Simulation summary

intermetallic TiAu2 (I4/mmm), Rh incorporated on the Au sublattice, sublattice concentration 1/18 by BEEF-vdW (remark: doubtful: it includes the strain energy of another functional's geometry) → substitution energy E_sub -0.8 eV
ordered Ga0.25Al0.75As0.5Sb0.5 (P-4m2), Si incorporated on the Ga sublattice, sublattice concentration 1/4 by DFT-PBEsol → substitution energy E_sub 1.3 eV